Computed values

Q: What does r2SCAN meta-GGA give for the 189Os Mössbauer spectrum of CeOsSi3 (I4mm)?
A: The Os quadrupole coupling constant is -7.97 mm/s, the electric field gradient (EFG) Vzz at osmium nuclei is -11.2 ×10²¹ V/m² and the EFG asymmetry parameter η at the Os site is 0.00.